Relaxed structures from a DFT study of S on C's site at the 30° Shockley partial in C (Fd-3m)

They can include metastable forms and reference structures, such as a clean host or a free molecule. Learned potentials proposed many of the starting structures, and made any amorphous part.

The defect in the dipole's cell (C575S, charge -1, net moment 1 μB), relaxed in r2SCAN:
576
Lattice="13.4648 -12.3769 0.6472 12.7765 12.3769 -0.4994 0 0 10.0687" pbc="T T T"
C 7.861 4.347 -0.151
C 7.862 5.904 -0.161
C 10.812 3.852 -0.055
C 15.172 3.877 -0.057
C 16.61 4.406 -0.095
C 12.255 5.912 -0.053
C 16.604 5.929 -0.097
C 9.332 6.423 -0.1
C 13.708 6.428 -0.053
C 18.052 6.442 -0.139
C 9.346 7.975 -0.078
C 9.402 1.781 -0.022
C 13.769 1.81 0.002
C 10.846 2.31 -0.018
C 12.264 4.371 -0.047
C 13.717 7.966 -0.036
C 10.819 8.486 -0.035
C 15.167 8.477 -0.047
C 10.857 10.03 0.015
C 15.191 10.015 -0.009
C 12.328 10.547 0.036
C 8.116 -0.292 0.133
C 12.397 -0.257 0.082
C 9.508 0.237 0.076
C 8.142 -1.852 0.204
C 16.887 -1.754 0.191
C 18.395 -4.377 0.335
C 6.736 -3.937 0.306
C 6.735 -2.452 0.3
C 5.279 -4.422 0.368
C 19.888 -3.885 0.418
C 19.935 -2.374 0.478
C 3.849 -1.856 0.466
C 21.413 -1.81 0.627
C 3.883 -0.28 0.56
C 2.502 0.252 0.624
C 2.626 1.815 0.744
C 25.874 -0.262 0.766
C 21.57 -0.236 0.804
C 24.454 0.264 0.799
C 4.127 2.315 0.808
C 4.16 3.859 0.871
C 20.306 0.432 0.968
C 20.237 1.895 1.022
C 21.666 2.389 0.96
C 21.68 3.912 0.99
C 5.645 4.35 0.989
S 18.895 -0.328 1.101
C 8.609 3.836 1.147
C 18.785 4.419 1.094
C 18.781 5.937 1.097
C 7.134 6.418 1.072
C 6.024 -0.435 1.201
C 7.182 1.742 1.159
C 15.94 1.832 1.231
C 8.639 2.291 1.191
C 17.361 2.373 1.169
C 12.999 3.859 1.22
C 17.342 3.899 1.155
C 10.071 4.362 1.184
C 14.444 4.38 1.206
C 10.064 5.908 1.176
C 14.434 5.916 1.2
C 11.526 6.425 1.203
C 15.881 6.433 1.178
C 11.539 7.969 1.223
C 15.886 7.962 1.19
C 13 8.483 1.236
C 14.577 -0.246 1.326
C 11.657 0.253 1.331
C 16.001 0.291 1.287
C 11.591 1.797 1.265
C 13.032 2.319 1.252
C 13.034 10.025 1.279
C 14.49 10.541 1.279
C 11.742 -10.544 1.38
C 13.201 -10.028 1.385
C 13.236 -8.485 1.429
C 14.699 -7.976 1.449
C 13.24 -3.856 1.444
C 13.208 -2.314 1.409
C 10.29 -1.814 1.416
C 14.654 -1.793 1.403
C 10.227 -0.271 1.359
C 7.346 0.202 1.352
C 10.348 -7.958 1.461
C 10.354 -6.425 1.474
C 14.713 -6.432 1.47
C 11.802 -5.911 1.459
C 16.178 -5.926 1.507
C 11.792 -4.373 1.451
C 16.175 -4.381 1.501
C 8.887 -3.88 1.492
C 17.647 -2.355 1.534
C 8.862 -2.344 1.462
C 6.008 -1.907 1.547
C 19.123 -6.467 1.639
C 7.455 -5.932 1.551
C 7.451 -4.413 1.55
C 17.643 -3.881 1.557
C 20.615 -4.415 1.731
C 4.556 -3.91 1.652
C 4.571 -2.389 1.669
C 19.204 -1.986 1.696
C 22.09 -3.887 1.823
C 4.736 0.214 1.795
C 22.129 -2.334 1.883
C 23.617 -1.824 1.936
C 1.78 -0.269 1.864
C 0.362 0.259 1.9
C 23.722 -0.257 2.049
C 22.321 0.27 2.092
C 4.863 1.763 2.063
C 22.364 1.842 2.181
C 6.385 2.243 2.309
C 19.513 2.395 2.329
C 6.386 3.815 2.298
C 19.504 3.91 2.329
C 20.955 4.414 2.276
C 18.098 1.84 2.425
C 7.862 4.342 2.371
C 16.618 4.395 2.427
C 7.864 5.898 2.363
C 16.608 5.924 2.421
C 9.332 6.421 2.422
C 18.055 6.438 2.378
C 9.347 7.974 2.444
C 9.393 1.779 2.498
C 13.775 1.806 2.52
C 10.844 2.307 2.501
C 15.208 2.331 2.492
C 10.811 3.85 2.463
C 15.177 3.87 2.463
C 12.264 4.37 2.471
C 12.255 5.911 2.464
C 13.709 6.428 2.465
C 13.719 7.968 2.481
C 10.818 8.485 2.486
C 15.172 8.48 2.47
C 10.857 10.03 2.537
C 15.204 10.019 2.506
C 13.908 -10.551 2.63
C 12.405 -0.259 2.598
C 16.723 -0.249 2.582
C 9.468 0.239 2.606
C 13.835 0.262 2.575
C 18.105 0.283 2.557
C 12.325 10.547 2.557
C 11.033 -10.021 2.664
C 15.382 -10.036 2.657
C 11.062 -8.48 2.702
C 15.421 -8.495 2.71
C 12.516 -7.968 2.697
C 12.527 -6.427 2.714
C 9.627 -5.92 2.746
C 13.982 -5.916 2.722
C 9.618 -4.387 2.738
C 13.974 -4.374 2.714
C 11.058 -3.864 2.708
C 15.43 -3.862 2.731
C 11.028 -2.324 2.676
C 15.399 -2.319 2.69
C 8.119 -1.834 2.725
C 12.464 -1.803 2.654
C 16.854 -1.805 2.707
C 8.024 -0.301 2.661
C 16.897 -7.994 2.763
C 8.181 -6.441 2.784
C 16.912 -6.446 2.787
C 6.716 -3.896 2.827
C 6.701 -2.352 2.82
C 18.387 -5.946 2.865
C 5.276 -4.415 2.885
C 18.394 -4.399 2.862
C 19.888 -3.906 2.967
C 19.903 -2.367 2.967
C 3.884 -1.855 2.98
C 21.401 -1.805 3.14
C 3.987 -0.3 3.064
C 2.548 0.247 3.123
C 25.865 -0.262 3.29
C 21.528 -0.238 3.324
C 24.444 0.265 3.327
C 2.637 1.81 3.256
C 4.132 2.307 3.321
C 4.163 3.856 3.386
C 20.236 0.411 3.523
C 21.663 2.38 3.483
C 21.677 3.906 3.509
C 5.646 4.347 3.508
C 20.238 1.878 3.559
C 18.786 4.408 3.615
C 18.781 5.932 3.614
C 7.131 6.419 3.595
C 7.16 1.735 3.686
C 8.632 2.284 3.712
C 17.37 2.343 3.699
C 8.605 3.832 3.667
C 13 3.858 3.736
C 17.347 3.883 3.672
C 10.069 4.36 3.702
C 14.445 4.378 3.722
C 10.063 5.907 3.694
C 14.434 5.915 3.716
C 11.526 6.424 3.72
C 15.88 6.431 3.693
C 11.539 7.968 3.74
C 15.885 7.96 3.707
C 18.954 -0.231 3.807
C 11.66 0.252 3.839
C 15.991 0.264 3.823
C 11.593 1.796 3.779
C 15.942 1.814 3.753
C 13.033 2.317 3.768
C 13.001 8.483 3.752
C 13.036 10.025 3.794
C 14.494 10.541 3.792
C 11.738 -10.544 3.9
C 13.198 -10.028 3.904
C 13.234 -8.485 3.947
C 13.202 -2.318 3.926
C 10.29 -1.815 3.928
C 14.645 -1.801 3.921
C 10.234 -0.271 3.866
C 14.569 -0.255 3.852
C 7.27 0.201 3.936
C 10.345 -7.962 3.979
C 14.699 -7.975 3.967
C 10.352 -6.428 3.992
C 14.712 -6.431 3.988
C 11.8 -5.914 3.976
C 16.177 -5.923 4.025
C 11.789 -4.375 3.968
C 16.172 -4.375 4.017
C 8.887 -3.882 4.002
C 13.236 -3.859 3.961
C 8.863 -2.345 3.973
C 17.613 -2.311 4.02
C 7.455 -5.936 4.058
C 7.451 -4.416 4.056
C 17.639 -3.862 4.067
C 19.087 -1.781 4.069
C 19.123 -6.47 4.159
C 20.607 -4.405 4.249
C 4.551 -3.914 4.173
C 4.561 -2.396 4.204
C 5.982 -1.903 4.157
C 22.083 -3.88 4.342
C 22.113 -2.322 4.4
C 1.792 -0.269 4.369
C 4.657 0.22 4.378
C 0.372 0.259 4.406
C 23.605 -1.82 4.455
C 5.969 -0.432 4.523
C 23.698 -0.254 4.575
C 22.269 0.287 4.63
C 4.842 1.773 4.592
C 22.354 1.848 4.706
C 6.378 2.255 4.831
C 6.382 3.819 4.817
C 20.956 4.418 4.795
C 19.519 2.378 4.866
C 19.51 3.908 4.855
C 7.861 4.345 4.889
C 16.615 4.394 4.938
C 7.86 5.904 4.88
C 16.606 5.923 4.934
C 9.331 6.424 4.938
C 18.053 6.438 4.892
C 18.179 0.288 5.041
C 9.401 1.78 5.012
C 13.77 1.805 5.036
C 18.106 1.839 4.952
C 10.846 2.309 5.016
C 15.205 2.328 5.007
C 10.812 3.851 4.979
C 15.175 3.869 4.976
C 12.264 4.37 4.987
C 12.255 5.911 4.981
C 13.708 6.428 4.98
C 9.344 7.978 4.959
C 13.717 7.967 4.998
C 10.818 8.486 5.001
C 15.167 8.479 4.986
C 15.191 10.015 5.024
C 13.913 -10.55 5.144
C 12.395 -0.26 5.115
C 16.75 -0.243 5.094
C 9.507 0.236 5.11
C 13.824 0.259 5.093
C 10.856 10.03 5.051
C 12.329 10.547 5.071
C 11.031 -10.021 5.185
C 15.386 -10.037 5.171
C 11.061 -8.479 5.22
C 15.423 -8.494 5.225
C 12.516 -7.968 5.214
C 12.526 -6.427 5.231
C 13.982 -5.914 5.239
C 13.973 -4.372 5.232
C 11.056 -3.864 5.226
C 15.428 -3.858 5.249
C 11.024 -2.324 5.194
C 15.392 -2.313 5.206
C 8.142 -1.853 5.237
C 12.459 -1.804 5.171
C 16.842 -1.79 5.218
C 8.115 -0.293 5.167
C 16.899 -7.992 5.279
C 8.18 -6.434 5.301
C 16.912 -6.44 5.303
C 9.625 -5.917 5.263
C 9.615 -4.385 5.255
C 6.736 -3.939 5.339
C 6.734 -2.453 5.333
C 18.385 -5.933 5.378
C 5.279 -4.424 5.399
C 18.384 -4.369 5.369
C 19.86 -3.844 5.448
C 19.854 -2.261 5.432
C 3.85 -1.855 5.499
C 3.884 -0.28 5.593
C 21.376 -1.773 5.656
C 2.503 0.253 5.658
C 25.879 -0.262 5.799
C 24.46 0.265 5.834
C 2.627 1.816 5.778
C 4.128 2.317 5.843
C 21.507 -0.214 5.901
C 4.16 3.862 5.906
C 21.663 2.391 6.013
C 21.679 3.915 6.03
C 5.644 4.354 6.024
C 20.222 1.919 6.127
C 18.78 4.431 6.126
C 18.778 5.945 6.128
C 7.123 6.44 6.101
C 6.025 -0.435 6.234
C 7.182 1.742 6.193
C 8.639 2.29 6.226
C 17.362 2.363 6.207
C 8.608 3.835 6.181
C 17.341 3.899 6.181
C 10.07 4.362 6.217
C 14.442 4.382 6.236
C 10.064 5.909 6.21
C 14.433 5.918 6.23
C 11.526 6.425 6.236
C 15.879 6.437 6.206
C 15.886 7.965 6.22
C 18.881 -0.193 6.333
C 15.99 0.276 6.328
C 11.589 1.796 6.297
C 15.936 1.825 6.265
C 13.029 2.318 6.284
C 12.998 3.86 6.252
C 11.539 7.969 6.256
C 13.001 8.483 6.269
C 13.036 10.025 6.312
C 14.492 10.541 6.312
C 11.746 -10.542 6.415
C 13.204 -10.027 6.419
C 13.201 -2.316 6.444
C 14.642 -1.796 6.437
C 10.225 -0.272 6.393
C 14.566 -0.25 6.361
C 7.346 0.202 6.386
C 11.653 0.253 6.364
C 13.237 -8.484 6.463
C 10.348 -7.957 6.497
C 14.701 -7.973 6.484
C 10.353 -6.425 6.509
C 14.714 -6.428 6.505
C 11.801 -5.911 6.493
C 16.179 -5.918 6.542
C 11.79 -4.373 6.485
C 16.172 -4.368 6.534
C 8.887 -3.879 6.526
C 13.237 -3.857 6.479
C 8.862 -2.343 6.496
C 17.6 -2.294 6.534
C 10.289 -1.814 6.451
C 20.208 0.447 6.472
C 7.455 -5.929 6.584
C 7.451 -4.412 6.583
C 17.635 -3.846 6.583
C 6.008 -1.906 6.581
C 19.054 -1.74 6.573
C 19.12 -6.456 6.672
C 4.555 -3.909 6.683
C 4.571 -2.388 6.702
C 20.596 -4.364 6.752
C 4.736 0.214 6.829
C 22.079 -3.87 6.852
C 22.107 -2.321 6.91
C 1.785 -0.268 6.897
C 0.369 0.26 6.932
C 23.611 -1.82 6.964
C 23.738 -0.255 7.074
C 22.35 0.276 7.133
C 4.863 1.764 7.097
C 22.384 1.858 7.219
C 6.385 2.244 7.343
C 6.385 3.818 7.33
C 20.957 4.433 7.311
C 19.497 2.472 7.368
C 19.497 3.957 7.367
C 7.86 4.347 7.4
C 16.608 4.416 7.448
C 7.86 5.908 7.389
C 16.603 5.937 7.446
C 18.052 6.45 7.409
C 18.099 0.325 7.524
C 9.393 1.779 7.532
C 18.077 1.89 7.455
C 10.843 2.308 7.535
C 15.197 2.341 7.518
C 10.81 3.85 7.496
C 15.171 3.879 7.489
C 12.263 4.371 7.504
C 12.255 5.912 7.497
C 9.33 6.426 7.451
C 13.708 6.429 7.497
C 9.344 7.979 7.472
C 13.719 7.969 7.514
C 10.817 8.486 7.516
C 15.172 8.481 7.503
C 15.204 10.02 7.54
C 12.398 -0.257 7.63
C 16.711 -0.221 7.605
C 9.468 0.239 7.641
C 13.824 0.264 7.605
C 13.767 1.81 7.55
C 10.855 10.03 7.566
C 12.327 10.547 7.587
C 13.912 -10.549 7.664
C 11.045 -10.014 7.699
C 15.385 -10.034 7.691
C 11.068 -8.473 7.736
C 15.423 -8.491 7.744
C 12.52 -7.964 7.731
C 12.529 -6.424 7.748
C 11.059 -3.862 7.743
C 11.028 -2.323 7.711
C 15.392 -2.306 7.725
C 12.462 -1.801 7.689
C 16.835 -1.772 7.736
C 8.024 -0.301 7.695
C 16.899 -7.988 7.797
C 8.183 -6.429 7.818
C 16.914 -6.434 7.82
C 9.629 -5.913 7.78
C 13.985 -5.911 7.757
C 9.619 -4.383 7.772
C 13.975 -4.368 7.75
C 15.431 -3.851 7.768
C 8.12 -1.833 7.76
C 18.386 -5.924 7.893
C 5.275 -4.409 7.917
C 18.387 -4.356 7.885
C 6.716 -3.892 7.861
C 6.701 -2.35 7.854
C 19.859 -3.826 7.967
C 19.857 -2.239 7.965
C 3.884 -1.855 8.014
C 3.988 -0.299 8.099
C 21.391 -1.775 8.166
C 2.55 0.248 8.158
C 20.252 0.458 8.203
C 25.875 -0.261 8.319
C 2.638 1.811 8.29
C 21.574 -0.218 8.353
C 24.463 0.266 8.352
C 4.133 2.309 8.355
C 4.164 3.859 8.419
C 20.246 1.931 8.547
C 21.676 2.403 8.509
C 21.686 3.923 8.541
C 5.646 4.352 8.537
C 18.778 4.445 8.644
C 18.778 5.952 8.648
C 7.129 6.432 8.611
C 18.913 -0.121 8.733
C 7.16 1.735 8.72
C 8.632 2.286 8.744
C 17.341 2.425 8.7
C 8.604 3.834 8.698
C 17.329 3.929 8.687
C 10.069 4.361 8.734
C 10.063 5.909 8.726
C 14.432 5.918 8.749
C 15.878 6.435 8.727
C 15.884 7.962 8.742
C 15.967 0.296 8.835
C 11.592 1.798 8.813
C 15.925 1.848 8.773
C 13.03 2.32 8.801
C 12.998 3.861 8.77
C 14.442 4.383 8.755
C 11.526 6.425 8.753
C 11.539 7.969 8.773
C 13.001 8.483 8.786
C 13.036 10.025 8.827
C 14.494 10.541 8.826
C 11.748 -10.541 8.933
C 13.204 -10.025 8.938
C 10.233 -0.27 8.901
C 14.558 -0.241 8.876
C 11.659 0.254 8.874
C 13.238 -8.482 8.981
C 10.352 -7.952 9.013
C 14.702 -7.971 9.001
C 10.356 -6.421 9.026
C 14.716 -6.425 9.022
C 11.803 -5.909 9.011
C 11.793 -4.371 9.003
C 8.889 -3.878 9.037
C 13.24 -3.854 8.997
C 8.864 -2.343 9.008
C 13.206 -2.312 8.963
C 10.291 -1.813 8.963
C 14.649 -1.788 8.957
C 7.27 0.201 8.971
C 7.456 -5.925 9.093
C 16.182 -5.914 9.059
C 7.452 -4.41 9.09
C 16.18 -4.36 9.053
C 17.648 -3.835 9.103
C 17.619 -2.268 9.054
C 19.053 -1.683 9.107
C 19.122 -6.459 9.185
C 4.551 -3.912 9.208
C 4.561 -2.395 9.24
C 5.982 -1.902 9.192
C 20.607 -4.387 9.263
C 22.084 -3.877 9.366
C 22.116 -2.328 9.427
C 1.793 -0.27 9.405
C 4.657 0.22 9.412
C 0.373 0.26 9.44
C 23.61 -1.821 9.48
C 5.969 -0.432 9.558
C 23.717 -0.253 9.587
C 22.305 0.28 9.633
C 4.842 1.774 9.626
C 22.364 1.851 9.731
C 6.382 3.821 9.848
C 20.96 4.43 9.825
C 18.091 0.509 9.896
C 18.072 1.954 9.922
C 6.378 2.256 9.863
C 19.52 2.42 9.857
C 19.513 3.931 9.87
C 15.2 2.34 10.039
C 16.728 -0.174 10.076
C 13.825 0.265 10.126
C 13.914 -10.55 10.179
C 11.037 -10.019 10.214
C 15.386 -10.037 10.206
C 12.519 -7.966 10.249
C 11.026 -2.322 10.229
C 15.414 -2.295 10.247
C 12.462 -1.801 10.207
C 11.065 -8.476 10.253
C 15.424 -8.494 10.259
C 16.899 -7.992 10.312
C 8.183 -6.426 10.335
C 12.529 -6.424 10.265
C 16.914 -6.441 10.336
C 9.628 -5.913 10.297
C 13.986 -5.911 10.274
C 9.617 -4.382 10.29
C 13.98 -4.366 10.267
C 11.058 -3.861 10.261
C 15.44 -3.848 10.286
C 18.388 -5.935 10.409
